Computed values

InGaAs2 (space group P3m1), -0.75% (11-20) biaxial strain by DFT-HSE06 (remark: doubtful: the step to a band edge, which was taken from another method's bands, may not hold here) => calculated band gap Eg 0.39 eV; vs measured: unstrained Ga0.5In0.5As (alloy, F-43m): band gap = 0.81 eV
ThCo2Ge2 (space group P4/nmm) by DFT-PBEsol => net spin moment 0.04 μ_B/atom
Ga6BSi2 (space group P-62m) by revPBE (remark: doubtful) => D(E) averaged from about 0.2 eV below to about 0.2 eV above EF 0.353 states/eV per atom
LiGaVS4 (space group Imma), +1% (100) biaxial strain by DFT-PBEsol => longest center-to-vertex distance in the S coordination polyhedron 2.539 Å, relative change in the (100) interplanar spacing -1.113 %